Calculated properties

formula & space group & functional & near-Fermi-level density of states (DOS, window half-width ≈ 0.2 eV) [states/eV per atom] & spin polarization near EF [%] & shear modulus (VRH average) [GPa] & aggregate Young's modulus Y (VRH) [GPa] & C11 [GPa] & C12 [GPa] \\
\hline
Mg6Co2Ag & P-3m1 & DFT (PBEsol) & 0.604 & -3.98 & 28.08 & 73.65 & 123.8 & 45.55 \\